Calculated properties

| formula | space group | case | functional | remark | result |
|---|---|---|---|---|---|
| CaPb2F6 | Immm | - | DFT (r2SCAN) | without LO-TO splitting | highest phonon wavenumber at q = 0 (without LO–TO splitting) 340 1/cm |
| MnSn4 | Fmmm, No. 69 | - | DFT-PBEsol | - | mean atomic volume 24 Å3/atom |
| MgHg2Te3 | Cmc21 | - | DFT-PBEsol | - | lowest Γ-point phonon frequency excluding acoustic modes (imaginary reported as negative) 20.13 1/cm; Tr(κL)/3 at 300 K 0.773 W m-1 K-1; directionally averaged lattice thermal conductivity at 300 K without isotope scattering 0.775 W m-1 K-1 |
| CaAg2S2 | P-3m1, No. 164 | - | DFT-PBEsol | - | hole effective mass (harmonic mean over directions) 0.357 mₑ; shear modulus (VRH average) 30.30 GPa; VRH Young's modulus 79.57 GPa; C11 114.0 GPa; C12 54.94 GPa |
| BaMgAg2In2 | P-3m1, No. 164 | - | DFT-PBEsol | - | compression modulus 48 GPa |
| Sr3PCl3 | Pm-3m, No. 221 | - | DFT (r2SCAN) | - | hole effective mass (harmonic mean over directions) 0.461 mₑ; shear modulus (VRH average) 24.17 GPa; VRH Young's modulus 59.55 GPa; C11 89.86 GPa; C12 10.62 GPa |
| Pt3Au2Cu | P-3m1, No. 164 | uniaxial [1-100] strain of -1.5% | EAM (force field) | without LO-TO splitting | highest phonon wavenumber at q = 0 (without LO–TO splitting) 229 1/cm |
| MgZnGe2As4 | I-4, No. 82 | - | DFT-PBEsol | - | hole effective mass (harmonic mean over directions) 0.070 mₑ; shear modulus (VRH average) 30.74 GPa; VRH Young's modulus 79.17 GPa; highest phonon frequency at q = 0 for the cell used in the calculation 304.9 1/cm; mixing energy relative to MgGeAs2 and ZnGeAs2 in the I-42d structure 12.37 meV per atom; νH 0.287 |
| CaAuZn2Si | I4mm, No. 107 | uniaxial [100] strain of -2.4% | hybrid DFT (HSE06) | - | density of states within about 0.2 eV of the Fermi energy 0.278 states/eV per atom; strain energy 3.770 meV per atom; axial stress under uniaxial loading (tensile positive) -2.618 GPa |
| RuPt | P4/nmm, No. 129 | - | DFT (LDA) | - | calculated E_gap 0.0 eV |
| HfZr2 | P6/mmm, No. 191 | - | HSE03 | - | mean atomic volume 23 Å3/atom |
| CdSbP | C2 | +0.5% uniaxial strain along [100] | DFT (LDA) | - | calculated E_gap 0.1 eV |
| Mg3Au4Al | P4/mmm | - | DFT (r2SCAN) | - | basal-plane resistivity due to electron-phonon scattering at 300 K 8.486 micro-ohm cm; ρph(300 K) along c 10.88 micro-ohm cm; electron-phonon coupling constant λ 0.542; electronic MFP λe (T = 300 K) 11.58 nm |
| Cs2BeO2 | I4/mmm, No. 139 | - | BEEF-vdW | - | mean atomic volume 26 Å3/atom |
| LaGaOS2 | Pbcm, No. 57 | - | DFT (r2SCAN) | - | mean atomic volume 19 Å3/atom |
| In2Al2AsSb3 | P-4m2, No. 115 | - | DFT (r2SCAN) | - | lowest Γ-point phonon frequency excluding acoustic modes (imaginary reported as negative) 47.28 1/cm |